Computed values

## Cu3Ga2Sn [Amm2]
r²SCAN results
mass per unit volume: 8.030 g/cc
nearest-neighbor distance averaged over all atoms: 2.602 Å
unit cell dimension a: 3.933 Å
b-axis lattice constant: 3.939 Å
unit-cell parameter c: 11.98 Å
average of the 13 shortest interatomic distances from the Ga site: 2.904 Å